Within r2SCAN+rVV10, SnAs2Po4 [No. 166] is found to have an ε″ (interband, 0.5 eV) of 130, an ε″ (interband, 0.75 eV) of 176, an ε″ (interband, 1 eV) of 172, an ε″ (interband, 1.25 eV) of 93, an ε″ (interband, 1.5 eV) of 71 and an ε″ (interband, 2 eV) of 22.